orthorhombic Pd2Pt2Cu (#71)
functional: r²SCAN
sizes of spin moments (with spin-orbit coupling, Pd): 0.00 μB
sizes of spin moments (with spin-orbit coupling, Pt): 0.00 μB
net spin moment (with spin-orbit coupling): 0.00 μB per formula unit

monoclinic La3Rh4Al7 (#12)
functional: r²SCAN
states at the Fermi level: 0.51 per eV per atom

orthorhombic ZrNi (#62)
functional: r²SCAN
absorption of a small sphere in water (400 to 700 nm): 13 μm²/μm³
absorption of a small sphere in water (700 to 1350 nm): 4.9 μm²/μm³

C6H12Cl4N2O2Sn (P-1)
functional: r2SCAN+rVV10
electron mass (at 3° from [101]): 2.6 m_e
electron mass (at 22° from [11−1]): 4.1 m_e
electron mass (at 17° from [1−10]): 5.7 m_e

trigonal CaMgPt2Ga2 (#164)
functional: r²SCAN
plasma frequency: 6.30 eV
rms Fermi velocity: 8.49 ×10⁵ m/s
resistivity times mean free path: 11.2 ×10⁻¹⁶ Ω m²
lowest plasma frequency: 4.17 eV
highest plasma frequency: 7.13 eV
resistivity times mean free path along best axis: 9.10 ×10⁻¹⁶ Ω m²

tetragonal MnFeNi6 (#123)
functional: r²SCAN
net moment: 1.35 μB/atom

triclinic C8H9NO4S (#2)
functional: HSE
theoretical band gap: 3.77 eV

hexagonal Y4InSnN2 (#187)
functional: r²SCAN
unscreened plasma energy of free electrons: 3.76 eV
least unscreened plasma energy over polarisations: 1.16 eV
lowest plasmon: 12.60 eV
sunlight absorbed by an opaque piece: 46 %
daylight through a 10 nm film: 37 %
width of hyperbolic range: 0.00 eV

tetragonal BeCdSn2P4 (#82)
functional: r²SCAN
bulk modulus: 72 GPa

orthorhombic NaGdTi2O6 (#31)
functional: r2SCAN shifted to the HSE06 gap
onset of direct absorption at 1 per μm: 4.11 eV
theoretical onset above band gap: 0.12 eV
onset of direct absorption at 10 per μm: 4.44 eV
direct absorption at 589 nm: 0.00 per μm
efficiency of an ideal solar cell 0.5 μm thick by direct absorption: 0.0 %

trigonal ScInGeBr6 (#149)
functional: r2SCAN+rVV10
field gradient Vzz (Sc): -0.23 ×10²¹ V/m²
field gradient's asymmetry (Sc): 0.00
quadrupole coupling size (Sc): 1.22 MHz
highest NQR line (Sc): 0.262 MHz
field gradient Vzz (In): -0.58 ×10²¹ V/m²
field gradient's asymmetry (In): 0.00

trigonal BaPt6B4 (#164)
functional: r²SCAN
shear modulus: 40.4 GPa
Young's modulus: 113 GPa
Poisson ratio: 0.39
density: 12.7 g/cm³
hydrostatic bulk modulus: 174 GPa
universal anisotropy index: 2.6